Simulation summary

manganese nickel antimonide (MnNi6Sb) [P-6m2, No. 187]; SevenNet-l3i5 (machine-learned potential) (remark: not the ground state); single-crystal elastic constant C44: 39.53 GPa; νH: 0.375